Pt_Ir in Ir-Ni-Ga compound Ir₂NiGa (Fm3̄m, no. 225) (1/16 substitution) was studied in optB88-vdW, where its DOS near E_F (about ±0.4 eV) equals 1.009 states/eV per atom, its spin polarization ratio near the Fermi energy equals -19.73 %, its total spin magnetic moment of the cell equals 10.75 μB and its max. atomic spin moment m_s equals 0.711 μB.
Within r2SCAN+rVV10, a neutral O vacancy in SrScPO (Pmc21) (32-atom cell, from the pure elements) is found to have a formation energy of 7.1 eV.